Simulation summary

compound	symmetry	theory	result
hexagonal ThMn$_3$Au$_2$	P6/mmm, No. 191	DFT (r2SCAN)	density 11.23 g/cm³; energy above competing phases 26 meV/atom; cohesive energy 4.12 eV/atom; states at Fermi level 0.51 per eV per atom
TmPtScO5	P1	DFT (r2SCAN)	density 8.55 g/cm³; energy above competing phases 76 meV/atom
orthorhombic SrTiC	Cmme, No. 67	DFT (r2SCAN)	density 3.12 g/cm³; energy above competing phases 153 meV/atom; cohesive energy 5.20 eV/atom; states at Fermi level 0.39 per eV per atom
rhombohedral LaCu$_3$O$_6$	R$\bar{3}$, No. 148	DFT (r2SCAN)	density 6.27 g/cm³; energy above competing phases 142 meV/atom; cohesive energy 4.58 eV/atom
monoclinic AlSi	P2$_1$/m, No. 11	DFT (r2SCAN)	density 2.41 g/cm³; energy above competing phases 82 meV/atom; cohesive energy 4.05 eV/atom; states at Fermi level 0.18 per eV per atom
rhombohedral MgInO$_2$	R$\bar{3}$m, No. 166	DFT (r2SCAN)	density 5.25 g/cm³; energy above competing phases 216 meV/atom; cohesive energy 4.49 eV/atom
monoclinic Nb$_8$C	P2$_1$/m, No. 11	DFT (r2SCAN)	density 8.35 g/cm³; energy above competing phases 24 meV/atom; cohesive energy 6.74 eV/atom; states at Fermi level 1.01 per eV per atom
monoclinic CoRu$_3$As$_8$	P2/m, No. 10	DFT (r2SCAN)	density 8.02 g/cm³; energy above competing phases 18 meV/atom; cohesive energy 4.27 eV/atom
tetragonal Au$_6$AlP$_3$	P$\bar{4}$m2, No. 115	r2SCAN+rVV10	density 10.79 g/cm³; energy above competing phases 237 meV/atom; cohesive energy 3.68 eV/atom; states at Fermi level 0.33 per eV per atom
IrWSe5	P21	r2SCAN+rVV10	density 8.13 g/cm³; energy above competing phases 94 meV/atom; cohesive energy 4.58 eV/atom
tetragonal Zr$_2$PtIn$_2$	I4$_1$/amd, No. 141	DFT (r2SCAN)	density 9.07 g/cm³; cohesive energy 5.03 eV/atom; states at Fermi level 0.442 per eV per atom
hexagonal Be$_3$WN$_4$	P6$_3$mc, No. 186	DFT (r2SCAN)	density 6.21 g/cm³; energy above competing phases -11 meV/atom; cohesive energy 5.79 eV/atom
SrAuSb	P-6m2	r2SCAN+rVV10	density 7.99 g/cm³; energy above competing phases 41 meV/atom; cohesive energy 3.81 eV/atom; states at Fermi level 0.23 per eV per atom
triclinic In$_2$Ge$_2$Te$_5$	P1, No. 1	r2SCAN+rVV10	density 5.83 g/cm³; energy above competing phases 45 meV/atom; cohesive energy 3.11 eV/atom
B11O3S9	P3	r2SCAN+rVV10	density 2.49 g/cm³; energy above competing phases 27 meV/atom; cohesive energy 5.51 eV/atom
orthorhombic MoNi$_3$As$_3$	Pmm2, No. 25	r2SCAN+rVV10	density 8.53 g/cm³; energy above competing phases 41 meV/atom; cohesive energy 4.56 eV/atom; states at Fermi level 0.46 per eV per atom